[r2SCAN+SOC] Ca2IrCuN [P4/mmm, tetragonal], V_Ca^×, 30-atom supercell: density of electronic states g(E) within roughly 0.4 eV on either side of the Fermi level = 0.372 states/eV per atom
[optB88-vdW] InAl2AsSb2 [Imm2, orthorhombic], Si_Al, 1 out of 18: calculated maximum bandgap in the neighbourhood of the Fermi energy = 0.489 eV, calculated highest occupied to lowest unoccupied eigenvalue gap = 0.000 eV
[DFT-PBEsol] YMn2PN [Cmcm] (remark: doubtful: it relaxed to a cell whose proportions differ from the given one's by over 8%): longitudinal sound speed in the polycrystalline material = 7.168 km/s, isotropic aggregate V_S = 3.812 km/s, Debye temperature Θ_D from the average sound velocity = 550.0 K
[r2SCAN+SOC] MgPb6S7 [P-1, triclinic], V_S^× (site 2 of 4), 28-atom supercell, referenced to the pure elements (remark: doubtful: it includes the strain energy of another functional's geometry): formation energy = 2.12 eV